DFT results

r2SCAN (our DFT code, on a learned potential's structure, mesh ang: 32) gives a Σ13(134) GB in Mo a grain boundary energy of 1.97 J/m2. r2SCAN (VASP, on a learned potential's structure, cutoff ev: 450, mesh ang: 45) gives a Σ11 CSL boundary in Cu with a (113) boundary plane a grain boundary energy of 0.355 J/m2.